First-principles data

HfZrSe3Te (P3m1), +2% biaxial strain in the (0001) plane, other dimensions held by r2SCAN+rVV10 => E(ε) − E(0) 8.216 meV atom⁻¹, avg. in-plane stress (+ = tension) 2.365 GPa
thortveitite-type scandium pyrogermanate (C2/m, No. 12), +1.5% biaxial (100) strain at constant perpendicular cell length by MS1 => E(ε) − E(0) 4.542 meV atom⁻¹, avg. in-plane stress (+ = tension) 4.985 GPa
zinc blende ZnS (F4̄3m, No. 216), -3% biaxial (111) strain at constant perpendicular cell length by PET-MAD-S 1.6 (machine-learned potential) => E(ε) − E(0) 21.04 meV atom⁻¹, avg. in-plane stress (+ = tension) -6.155 GPa
α-SnS (Pnma), -3% biaxial strain in the (001) plane by PBEsol => E(ε) − E(0) 7.821 meV atom⁻¹, avg. in-plane stress (+ = tension) -1.778 GPa